Simulation summary

According to HSE06, ordered Sc0.5In0.5N (space group R-3m, no. 166) has a calculated smallest direct gap of 3.691 eV.

At the PBEsol level, a thin (001)-oriented layer of NiGe (~9 Å thick) shows a unit-cell parameter a of 3.452 Å, a lattice constant b of 5.307 Å, a mean nearest-neighbour distance of 2.335 Å and a vertical distance between the top and bottom atoms of 7.438 Å.

At the PBEsol level, a neutral O interstitial in hcp Ag (space group P63/mmc) (36-atom cell) (remark: doubtful) shows an electronic DOS in a window of about ±0.4 eV centered on the Fermi energy of 0.295 states/eV per atom.

At the PET-MAD-S 1.6+D3(BJ) (machine-learned potential) level, S substituting for Cl in rock-salt AgCl (space group Fm-3m) (1 in 16) shows a substitution energy of 0.91 eV.

According to HSE06@PBE, a (110) slab of thortveitite-type In2Ge2O7 (space group C2/m, no. 12) (10.6-Å-thick slab) has a calculated band gap of 3.20 eV. Experiment gives bulk In2Ge2O7 (C2/m) a band gap of 4.43 eV.

According to r2SCAN, In substituting for Al in ZnAl2O4 spinel (space group Fd-3m) (1 in 8) has a unit-cell parameter a of 8.192 Å, an avg. dopant–NN distance (6 neighbors) of 2.124 Å and a relative change in volume per atom of 4.153 %.

At the rev-vdW-DF2 level, a 2D slab of MoNbSe4 (space group Cm, no. 8) (number of layers: 1) shows a calculated band gap of 0.00 eV.

At the LDA (VWN) level, a (100) slab of FeCo (space group Cmmm, no. 65) (9.7-Å-thick slab) (remark: doubtful: it includes the strain energy of another functional's geometry) shows an E_surf of 3.19 J/m2.

At the PBE level, a (10-10) slab of Mg2Li (space group R32, no. 155) (7.9-Å-thick slab) (remark: doubtful) shows an electronic DOS in a window of about ±0.2 eV centered on the Fermi energy of 0.552 states/eV per atom.

At the PBE level, a (100) slab of PtTiSiGe (space group Pmn21, no. 31) (7.2-Å-thick slab) shows a vacuum work function of 4.42 eV.

According to PBEsol, ordered PbSn2Se1.5Te1.5 (space group P2/m, no. 10) has a smallest interatomic separation of 2.980 Å.

According to PBE, PbBaCs8Br12 (space group R-3, no. 148) has a formation energy from the elements of -1.84 eV per atom.